Simulation summary

formula & space group & case & functional & result \\
\hline
Cd$_2$Ga$_2$Sn$_3$ & P$\bar{1}$ & ordering with P$\bar{1}$ symmetry, 50% of pairs unlike & r2SCAN & density of states within about 0.4 eV of the Fermi level 0.408 states/eV per atom \\
B2 PdAl & Pm-3m & -1% uniaxial strain along [111] & HSE06 & computed band gap 0.00 eV \\